Computed values

KAg2Cl3 (space group #71) was studied in r2SCAN's bands with HSE06's correction to the gap (with spin-orbit coupling), where its bandgap calculated with spin–orbit coupling (SOC) equals 2.68 eV. Within HSE06 (with r2SCAN's spin-orbit coupling added), ScTeCl (space group #59) (gap: HSE06, wavelength: 589, thickness: 500) is found to have a bandgap calculated with spin–orbit coupling (SOC) of 1.06 eV and a calculated Eg^dir − Eg (with SOC) of 0.26 eV. Na2TiWO6 (space group #146) was studied in HSE06, where its bandgap calculated with spin–orbit coupling (SOC) equals 5.29 eV and its energy above the convex hull of competing phases equals 10 meV atom⁻¹. Na3SbS3 (space group P213) was studied in derived from HSE06 and from r2SCAN's bands fitted to HSE06's (with spin-orbit coupling), where its bandgap calculated with spin–orbit coupling (SOC) equals 3.17 eV.